DFT results

Formula, Space group, Theory, Remark, Formation energy [eV/atom]
BaRh2Zn2, I4/mmm, GGA-PBEsol, -, -0.22
PdNi2Co2Si10, "Imm2, No. 44", r²SCAN, -, -0.36
NiTiHfSi2, "Pmc21, No. 26", GGA-PBEsol, -, -0.82
Al10Ga2As7PSb4, "Cm, No. 8", GGA-PBEsol, -, -0.26
Zn2ZrSn3O10, Cm, SevenNet-0 (machine-learned potential), -, -1.88
CaSb, "R3m, No. 160", GGA-PBEsol, -, -0.84
V2BaF6, "P-31m, No. 162", r²SCAN, not the ground state, -3.40
ZnCdBeTe3, "P3m1, No. 156", GGA-PBEsol, -, -0.32